DFT results

compound & symmetry & system & theory & result \\
\hline
Cu & Fm-3m & ordered alloy with Ir on 1 of 16 Cu sites, neutral Cu15Ir cell of symmetry Im-3m, in tension along [110], other stresses relaxed & r2SCAN meta-GGA & strain energy (at 1% tensile strain) 0.6 meV/atom; strain energy (at 2.5% tensile strain) 3.2 meV/atom; strain energy (at 5% tensile strain) 10.9 meV/atom; strain energy (at 6.2% tensile strain) 15.6 meV/atom; strain energy (at 7.5% tensile strain) 20.5 meV/atom; strain energy (at 8.1% tensile strain) 22.9 meV/atom \\
titanium aluminide & P4/mmm, No. 123 & L10 structure, in uniaxial strain normal to (110), lateral lattice held & r2SCAN meta-GGA & strain energy (at 1.2% tensile strain) 1.5 meV/atom; strain energy (at 3% tensile strain) 9.1 meV/atom; strain energy (at 6% tensile strain) 33.5 meV/atom; strain energy (at 9% tensile strain) 69.7 meV/atom \\